First-principles data

According to r2SCAN, the (100) surface of NiIrCuGa in F-43m (ending in half a plane of CuGa over NiIr) has an outer atoms move out from slab middle (Cu) of -0.14 Å and an outer atoms move out from slab middle (Ga) of -0.30 Å. According to r2SCAN with HSE06 band edges, an Al-for-Zn substitution in tetragonal beryllium zinc tin arsenide BeZnSn<sub>2</sub>As<sub>4</sub> in I-4 (in the growth that favours it most) has a formation energy with Fermi level at valence band top (charge +1) of -0.37 eV and a formation energy with Fermi level at valence band top (charge 0) of 0.78 eV. At the HSE06 level, a W-for-Ta substitution in B-Ta<sub>2</sub>O<sub>5</sub> in C2/c shows an emission width at 300 K (hole capture at charge 0) of 0.72 eV. At the r2SCAN level, a neutral vacancy on the vanadium sublattice in orthorhombic barium copper vanadium oxide BaCuV<sub>2</sub>O<sub>7</sub> in Pnma (site 4c at 0.39 0.25 0.86, V-rich) shows a unrelaxed formation energy of 15.84 eV and a change of net moment of -1 μB. At the r2SCAN level, a small electron polaron in rock-salt YN in Fm-3m (remark: no self-trapped carrier was found) shows a trapping energy of 0.00 eV. At the r2SCAN+U level, the rhombohedral MnGe(BO<sub>3</sub>)<sub>2</sub>(01-12) surface in R-3 (B termination above O, from the bulk band edges) shows an electron affinity of 3.13 eV. According to HSE06, the tetragonal zinc gallium aluminum telluride ZnGaAlTe<sub>4</sub>(001) surface in I-4 (half a layer of Ga termination above 2 Te, from the bulk band edges) has an electron affinity of 3.46 eV. At the r2SCAN with HSE06 band edges level, an interstitial H atom in beta-MoSi<sub>2</sub> shows a transition level above valence band (+1/0) of 0.54 eV and a transition level below conduction band (+1/0) of 0.00 eV. According to r2SCAN with HSE06 band edges, an Y-for-Sr substitution in rhombohedral strontium nickel fluoride SrNiF<sub>6</sub> in R-3m (remark: further charges may be stable) has a transition level above valence band (+1/0) of 2.24 eV and a transition level below conduction band (+1/0) of 1.69 eV. At the HSE06 level, the cubic perovskite BaZrO<sub>3</sub>(100) surface (BaO termination above ZrO<sub>2</sub>, from the bulk band edges) shows an electron affinity of -0.06 eV. At the PBE0 level, S on O's site next to interstitial Li in monoclinic HfO2 in P21/c (remark: some electrons of S_O–Li_i(0) may be the host's own; some electrons of S_O–Li_i(-1) may be the host's own; a level of S_O–Li_i may be missing) shows a transition level above valence band (0/-1) of 5.66 eV. According to r2SCAN, a dilute O-for-B substitution in cubic nickel gallium boride Ni<sub>20</sub>Ga<sub>3</sub>B<sub>6</sub> in Fm-3m has a heat of solution at saturation of 4.12 eV and a change of volume of 2.1 Å³ per solute atom.